Simulation summary

Ca2InBi5 in I4/mmm, tetragonal by r²SCAN+rVV10 → density of states at the Fermi energy including spin-orbit interaction 0.57 per eV per atom
Sc3AuC in P-6, hexagonal by r2SCAN → density of states at the Fermi energy including spin-orbit interaction 0.79 per eV per atom
ordered Ba0.5Sr0.5AuP in P-3m1, trigonal by r2SCAN → density of states at the Fermi energy including spin-orbit interaction 0.07 per eV per atom
HfCuZnSn in Pmmm, orthorhombic by r2SCAN → density of states at the Fermi energy including spin-orbit interaction 0.30 per eV per atom
Rb3MgNp3S8 in C2/m, monoclinic by r²SCAN+rVV10 → density of states at the Fermi energy including spin-orbit interaction 0.36 per eV per atom
PdAg5Au2 in Cm, monoclinic by r2SCAN → density of states at the Fermi energy including spin-orbit interaction 0.25 per eV per atom
NbNiIr2 in P4/mmm, tetragonal by r2SCAN → density of states at the Fermi energy including spin-orbit interaction 0.38 per eV per atom, E_coh with spin-orbit coupling 6.43 eV atom⁻¹
BaPt4Ge4 in I4/m, tetragonal by r2SCAN → density of states at the Fermi energy including spin-orbit interaction 0.28 per eV per atom